DFT results

Q: What does r2SCAN+rVV10 give for a (111) slab of rock-salt LaSb (space group Fm-3m) (outermost layer a half-occupied layer of Sb, subsurface La)?
A: The average surface stress (f<sub>xx</sub> + f<sub>yy</sub>)/2 (positive in tension) is -0.4 N/m.

Q: What does r2SCAN+rVV10 give for a random substitutional alloy of Pb<sub>x</sub>Cd<sub>1−x</sub>Se (x = 0.743) (space group Fm-3m)?
A: The atomic volume is 27.3 Å³/atom.